Calculated properties

crystal  symmetry  theory  C44 [GPa]  C55 [GPa]  C66 [GPa]
Ca4InGeN2  Amm2  r²SCAN  28.5  47.7  36.9